Calculated properties

Crystal  Symmetry  System  Functional  Computed electronic band gap [eV]
ordered SnSSe₀.₅Te₀.₅  P3m1, No. 156  uniaxial ε_[11̄00] = +1%, ε_⊥ = 0  r2SCAN+D3(BJ)  0.00
Ru3Pt2Ni  P4/mmm  -  DFT (LDA)  0.00